Simulation summary

Ru(0001), with a quarter layer of O in hcp hollows (2×2), C atom (bonded to 3 H and N; one of 8 alike) of intact adsorbed Hf(NMe2)4, coverage 0.99 per nm² | r²SCAN on r²SCAN+rVV10 geometries | Bader charge of C (ground state): 0.31 e | Bader charge of C (with the core hole, counting its charge): -0.78 e | adsorbate's gain of Bader electrons with the core hole (which overstates the charge transfer): 0.45 | range of the initial-state C 1s shifts over the like atoms (highest less lowest): 0.40 eV
bare Mo(110), C atom (in CO; bonded to O, and to 3 Mo of the surface) of the adsorbed product of the step Mo(CO)6 → Mo(CO)5* + CO*, coverage 0.89 per nm² | r²SCAN on r²SCAN+rVV10 geometries (remark: the product may have lower forms) | Bader charge of C (ground state): 0.04 e | Bader charge of C (with the core hole, counting its charge): -0.54 e | adsorbate's gain of Bader electrons with the core hole (which overstates the charge transfer): 1.11